Relaxed structures from a DFT study of the reaction Mo(CH2CHCH2)Cp(CO)2* → Mo(CH2CHCH2)Cp(CO)* + CO* on Mo(110) precovered with 11.4 O per nm²

They can include metastable forms and reference structures, such as a clean host or a free molecule. Learned potentials proposed many of the starting structures, and made any amorphous part.

A slab (Mo100O20), relaxed in rev-vdW-DF2 with the first 50 atoms held:
120
Lattice="13.6343 0 0 -4.5448 12.8545 0 0 0 25" pbc="T T F"
Mo 0 0 6
Mo 2.727 0 6
Mo 5.454 0 6
Mo 8.181 0 6
Mo 10.907 0 6
Mo -0.909 2.571 6
Mo 1.818 2.571 6
Mo 4.545 2.571 6
Mo 7.272 2.571 6
Mo 9.998 2.571 6
Mo -1.818 5.142 6
Mo 0.909 5.142 6
Mo 3.636 5.142 6
Mo 6.363 5.142 6
Mo 9.089 5.142 6
Mo -2.727 7.713 6
Mo 0 7.713 6
Mo 2.727 7.713 6
Mo 5.454 7.713 6
Mo 8.181 7.713 6
Mo -3.636 10.284 6
Mo -0.909 10.284 6
Mo 1.818 10.284 6
Mo 4.545 10.284 6
Mo 7.272 10.284 6
Mo 0.909 1.286 8.226
Mo 3.636 1.286 8.226
Mo 6.363 1.286 8.226
Mo 9.089 1.286 8.226
Mo 11.816 1.286 8.226
Mo 0 3.856 8.226
Mo 2.727 3.856 8.226
Mo 5.454 3.856 8.226
Mo 8.181 3.856 8.226
Mo 10.907 3.856 8.226
Mo -0.909 6.427 8.226
Mo 1.818 6.427 8.226
Mo 4.545 6.427 8.226
Mo 7.272 6.427 8.226
Mo 9.999 6.427 8.226
Mo -1.818 8.998 8.226
Mo 0.909 8.998 8.226
Mo 3.636 8.998 8.226
Mo 6.363 8.998 8.226
Mo 9.089 8.998 8.226
Mo -2.727 11.569 8.226
Mo 0 11.569 8.226
Mo 2.727 11.569 8.226
Mo 5.454 11.569 8.226
Mo 8.181 11.569 8.226
Mo 1.717 2.564 10.441
Mo 4.457 2.577 10.444
Mo 12.633 2.563 10.449
Mo 11.777 5.13 10.414
Mo -2.668 7.704 10.441
Mo 8.228 7.731 10.431
Mo -3.631 10.28 10.434
Mo 7.268 10.304 10.415
Mo 5.427 0.01 10.466
Mo 8.151 0.013 10.46
Mo 10.867 0.004 10.452
Mo 7.192 2.6 10.462
Mo 9.916 2.572 10.463
Mo 0.85 5.165 10.471
Mo 3.576 5.178 10.479
Mo 6.315 5.191 10.475
Mo 9.077 5.158 10.455
Mo 0.033 7.711 10.477
Mo 2.761 7.714 10.519
Mo 5.491 7.717 10.538
Mo -0.901 10.286 10.459
Mo 1.839 10.304 10.451
Mo 4.562 10.298 10.456
Mo -1.855 12.849 10.466
Mo 9.042 12.843 10.471
Mo 9.211 9.064 12.526
Mo 2.301 3.835 12.627
Mo 5.038 3.825 12.628
Mo 7.876 3.879 12.612
Mo 10.189 6.512 12.587
Mo -1.781 9.143 12.637
Mo 6.189 1.341 12.73
Mo 8.898 1.302 12.714
Mo 11.625 1.317 12.7
Mo 0.721 1.36 12.716
Mo 3.449 1.35 12.717
Mo 10.532 3.803 12.715
Mo -0.439 3.853 12.653
Mo 7.596 6.524 12.682
Mo 0.978 9.145 12.665
Mo 3.719 9.122 12.694
Mo 6.504 9.075 12.658
Mo 5.455 11.616 12.714
Mo 8.197 11.6 12.667
Mo -2.753 11.674 12.655
Mo -0.039 11.678 12.713
Mo 2.685 11.658 12.717
Mo -0.577 6.535 12.796
Mo 2.218 6.454 12.947
Mo 4.971 6.462 13.018
O 11.638 5.318 13.615
O 0.904 5.027 13.704
O 6.424 5.041 13.663
O 3.63 5.062 13.716
O -0.457 9.986 13.85
O -0.623 2.268 13.896
O 2.104 2.268 13.908
O 4.836 2.27 13.907
O 7.582 2.317 13.874
O 10.292 2.27 13.913
O 0.777 7.53 13.856
O 2.385 10.007 13.888
O 5.204 9.964 13.872
O -4.082 12.531 13.864
O -1.406 12.549 13.896
O 4.102 12.53 13.914
O 6.885 12.504 13.877
O 1.349 12.568 13.923
O 3.591 7.533 13.959
O 6.411 7.546 13.955
